hybrid DFT (HSE06) predicts that Ag on Si's site in α-quartz SiO2 [P3221] (net spin 1 μB at charge -2 and 0 μB at charge -3, in a metastable form at charge -3) (remark: an unsure charge correction) has a mass-weighted displacement ΔQ between the charge states (-2/-3) of 7.62 amu^½ Å and a largest displacement of an atom between the charge states (-2/-3) of 0.73 Å.
hybrid DFT (HSE06) predicts that the point defect Cr_La in hexagonal La₂O₃ [P3̄m1] (net spin 0 μB at charge +3 and 1 μB at charge +2) has a mass-weighted displacement ΔQ between the charge states (+3/+2) of 3.21 amu^½ Å and a largest displacement of an atom between the charge states (+3/+2) of 0.25 Å.
DD-r2SCAN predicts that Hf on Al's site next to a vacancy of N in wurtzite AlN [P63mc] (net spin 1 μB at charge -1 and 0 μB at charge -2) has a mass-weighted displacement ΔQ between the charge states (-1/-2) of 1.23 amu^½ Å and a largest displacement of an atom between the charge states (-1/-2) of 0.10 Å.
HISS predicts that the point defect Ta_Al in α-Al₂O₃ [R3̄c] (net spin 1 μB at charge -3 and 0 μB at charge -4, in a metastable form at charge -3) (remark: one charge is never the lowest (negative U); an unsure charge correction) has a mass-weighted displacement ΔQ between the charge states (-3/-4) of 1.87 amu^½ Å and a largest displacement of an atom between the charge states (-3/-4) of 0.18 Å.
DD-r2SCAN gives interstitial H next to interstitial O in beta-Ga2O3 [C2/m] (net spin 1 μB at charge 0 and 0 μB at charge -1, in a metastable form at charge 0) (remark: one charge is never the lowest (negative U)) a mass-weighted displacement ΔQ between the charge states (0/-1) of 5.09 amu^½ Å and a largest displacement of an atom between the charge states (0/-1) of 0.54 Å.
DFT (r2SCAN) gives Y on Ca's site in CaF2 [Fm-3m] (net spin 1 μB at charge 0 and 0 μB at charge -1, in a metastable form at charge 0) (remark: one charge is never the lowest (negative U)) a mass-weighted displacement ΔQ between the charge states (0/-1) of 2.57 amu^½ Å and a largest displacement of an atom between the charge states (0/-1) of 0.34 Å.
DD-r2SCAN gives the point defect Nᵢ in HfZrO₄ [Pc] (net spin 0 μB at charge +5 and 1 μB at charge +4, in a metastable form at charge +5) (remark: one charge is never the lowest (negative U); an unsure charge correction; a lower structure may be missing) a mass-weighted displacement ΔQ between the charge states (+5/+4) of 3.31 amu^½ Å and a largest displacement of an atom between the charge states (+5/+4) of 0.35 Å.
hybrid DFT (HSE06) predicts that the Ti_Hf–Va_O pair in baddeleyite-type HfO₂ (on the O site with 3 Hf neighbours at a mean 2.08 Å, net spin 1 μB at charge +1 and 2 μB at charge 0) has a mass-weighted displacement ΔQ between the charge states (+1/0) of 2.79 amu^½ Å and a largest displacement of an atom between the charge states (+1/0) of 0.19 Å.
hybrid DFT (HSE06) predicts that the point defect Ir_Ti in rutile TiO₂ [P4₂/mnm] (net spin 0 μB at charge -1 and 1 μB at charge -2) (remark: depends on the cell's size) has a mass-weighted displacement ΔQ between the charge states (-1/-2) of 3.02 amu^½ Å and a largest displacement of an atom between the charge states (-1/-2) of 0.13 Å.
hybrid DFT (HSE06) gives F on C's site next to a vacancy of C in 4H-SiC [P63mc] (on the quasi-cubic site of C and the quasi-cubic site of C, net spin 0 μB at charge +3 and 1 μB at charge +2, in a metastable form at charge +3) a mass-weighted displacement ΔQ between the charge states (+3/+2) of 1.54 amu^½ Å and a largest displacement of an atom between the charge states (+3/+2) of 0.19 Å.
DD-r2SCAN predicts that the point defect S_O in rutile SnO₂ [P4₂/mnm] (net spin 0 μB at charge +6 and 1 μB at charge +5, in a metastable form at charge +5) (remark: it has rearranged away from the named sites; one charge is never the lowest (negative U); the same atoms are lower as another defect; an unsure charge correction) has a mass-weighted displacement ΔQ between the charge states (+6/+5) of 6.13 amu^½ Å and a largest displacement of an atom between the charge states (+6/+5) of 0.63 Å.
DFT (r2SCAN) gives the point defect Cr_B in c-BN (net spin 2 μB at charge +1 and 3 μB at charge 0) a mass-weighted displacement ΔQ between the charge states (+1/0) of 1.04 amu^½ Å and a largest displacement of an atom between the charge states (+1/0) of 0.11 Å.
hybrid DFT (HSE06) predicts that the point defect Hg_In in bixbyite In₂O₃ [Ia3̄] (on the In site with 6 O neighbours at a mean 2.19 Å, net spin 1 μB at charge 0 and 0 μB at charge -1) has a mass-weighted displacement ΔQ between the charge states (0/-1) of 2.06 amu^½ Å and a largest displacement of an atom between the charge states (0/-1) of 0.18 Å.
DFT (r2SCAN) gives the Zn_Si–Oᵢ pair in Si (net spin 1 μB at charge -1 and 0 μB at charge -2) (remark: the pair isn't bound at some charges) a mass-weighted displacement ΔQ between the charge states (-1/-2) of 4.36 amu^½ Å and a largest displacement of an atom between the charge states (-1/-2) of 0.85 Å.
DFT (r2SCAN) predicts that the point defect Hf_Y in cubic Y₂O₃ [Ia3̄] (on the Y site with 6 O neighbours at a mean 2.28 Å, net spin 0 μB at charge +1 and 1 μB at charge 0, in a metastable form at charge +1) has a mass-weighted displacement ΔQ between the charge states (+1/0) of 2.79 amu^½ Å and a largest displacement of an atom between the charge states (+1/0) of 0.14 Å.
HISS predicts that the point defect Cu_Zr in monoclinic ZrO₂ [P2₁/c] (net spin 0 μB at charge -1 and 1 μB at charge -2) (remark: the spin is unsure) has a mass-weighted displacement ΔQ between the charge states (-1/-2) of 2.18 amu^½ Å and a largest displacement of an atom between the charge states (-1/-2) of 0.17 Å.
HISS gives the point defect C_O in MgO (net spin 2 μB at charge +2 and 3 μB at charge +1) (remark: one charge is never the lowest (negative U)) a mass-weighted displacement ΔQ between the charge states (+2/+1) of 5.47 amu^½ Å and a largest displacement of an atom between the charge states (+2/+1) of 0.98 Å.
HISS predicts that the Ga_Si–Va_Ge pair in zinc blende SiGe (an ordered alloy, net spin 0 μB at charge +1 and 1 μB at charge 0) (remark: the same atoms are lower as another defect) has a mass-weighted displacement ΔQ between the charge states (+1/0) of 3.91 amu^½ Å and a largest displacement of an atom between the charge states (+1/0) of 0.33 Å.
HISS predicts that Be on Ga's site next to a vacancy of Ga in wurtzite GaN [P63mc] (net spin 3 μB at charge -1 and 2 μB at charge -2, in a metastable form at charge -2) (remark: the spin is unsure) has a mass-weighted displacement ΔQ between the charge states (-1/-2) of 1.81 amu^½ Å and a largest displacement of an atom between the charge states (-1/-2) of 0.12 Å.
hybrid DFT (HSE06) gives a near-interface arsenic vacancy in the HfO₂/Ga-terminated GaAs(001) stack (7.6 Å into the GaAs from interface 1, the upper cation-terminated (001) face of GaAs against HfO2, at a site bonded to 4 Ga) (remark: one site in one model; one charge is only metastable; this method missed its lab check; includes rebonding) a mass-weighted displacement ΔQ between the charge states (+3/+1) of 14.2 amu^½ Å.
HISS gives Tc on C's site in C [Fd-3m] (net spin 2 μB at charge +1 and 1 μB at charge 0) a mass-weighted displacement ΔQ between the charge states (+1/0) of 0.18 amu^½ Å and a largest displacement of an atom between the charge states (+1/0) of 0.01 Å.
hybrid DFT (HSE06) gives V_Ge near the GeO₂/Ge(001) interface (0.1 Å into the amorphous GeO2 from interface 2, at a site bonded to 1 Ge + 3 O) (remark: one site in one model; one charge is only metastable; the defect moves or rebonds away from this site; includes a wider rearrangement of the stack; this method missed its lab check; includes rebonding) a mass-weighted displacement ΔQ between the charge states (0/-1) of 34.0 amu^½ Å.
hybrid DFT (HSE06) gives interstitial H near the interface of nitrided SiO2 on Si(110) (5.1 Å into the amorphous SiO2 from interface 2, bonded to 1 O at charge +1, bonded to 1 Si at charge -1) (remark: one site in one model; one charge is only metastable; its depth differs with its charge; this method missed its lab check; includes rebonding) a mass-weighted displacement ΔQ between the charge states (0/-1) of 6.7 amu^½ Å.
DD-r2SCAN gives Bi on Si's site in Si2N2O [Cmc21] (net spin 0 μB at charge +1 and 1 μB at charge 0) a mass-weighted displacement ΔQ between the charge states (+1/0) of 4.15 amu^½ Å and a largest displacement of an atom between the charge states (+1/0) of 0.42 Å.
HISS gives the Zn_Ga–Va_As pair in GaAs (net spin 0 μB at charge 0 and 1 μB at charge -1, in a metastable form at charge 0) (remark: one charge is never the lowest (negative U)) a mass-weighted displacement ΔQ between the charge states (0/-1) of 5.01 amu^½ Å and a largest displacement of an atom between the charge states (0/-1) of 0.55 Å.
HISS gives the point defect Zn_Cu in cuprite (Cu₂O) (net spin 0 μB at charge +1 and 1 μB at charge 0) a mass-weighted displacement ΔQ between the charge states (+1/0) of 5.65 amu^½ Å and a largest displacement of an atom between the charge states (+1/0) of 0.51 Å.
DD-r2SCAN predicts that the point defect Va_Ti in tetragonal SrTiO₃ (net spin 1 μB at charge -1 and 0 μB at charge -2, in a metastable form at charge -2) (remark: one charge is never the lowest (negative U); depends on the cell's size; may include a distortion of the host itself) has a mass-weighted displacement ΔQ between the charge states (-1/-2) of 3.03 amu^½ Å and a largest displacement of an atom between the charge states (-1/-2) of 0.29 Å.
hybrid DFT (HSE06) gives interstitial H near the interface of SiO2 on Si0.75Ge0.25(001) strained to Si (0.6 Å into the amorphous SiO2 from interface 1, bonded to 1 Si at charge +1, bonded to 1 Si at charge -1) (remark: one site in one model; one charge is only metastable; includes a wider rearrangement of the stack; its rebonding leaves an atom further out short of a bond; this method missed its lab check) a mass-weighted displacement ΔQ between the charge states (0/-1) of 6.7 amu^½ Å.
hybrid DFT (HSE06) gives gallium on the silicon site near the interface of a-SiO₂ on a-InGaZnO₄ (5.7 Å into the amorphous SiO2 from interface 2, at a site bonded to 4 O) (remark: one site in one model; involves a charge at which the stack's own anions bond to each other; this method missed its lab check; includes rebonding) a mass-weighted displacement ΔQ between the charge states (+1/-1) of 13.3 amu^½ Å.
HISS gives the point defect C_S in 2H-WS₂ [P6₃/mmc] (net spin 0 μB at charge 0 and 1 μB at charge -1) a mass-weighted displacement ΔQ between the charge states (0/-1) of 1.00 amu^½ Å and a largest displacement of an atom between the charge states (0/-1) of 0.12 Å.
DFT (r2SCAN) gives the point defect Cu_Hf in HfSiO₄ [I4₁/amd] (net spin 3 μB at charge 0 and 2 μB at charge -1) (remark: the same atoms are lower as another defect; the spin is unsure) a mass-weighted displacement ΔQ between the charge states (0/-1) of 1.67 amu^½ Å and a largest displacement of an atom between the charge states (0/-1) of 0.07 Å.
DD-r2SCAN gives Hf on In's site next to W on In's site in InGaZnO4 [P2/m] (with its cations ordered, on the In site with 6 O neighbours at a mean 2.19 Å and the In site with 6 O neighbours at a mean 2.19 Å, net spin 1 μB at charge +3 and 2 μB at charge +2, in a metastable form at charge +3) (remark: the pair isn't bound at some charges) a mass-weighted displacement ΔQ between the charge states (+3/+2) of 2.19 amu^½ Å and a largest displacement of an atom between the charge states (+3/+2) of 0.11 Å.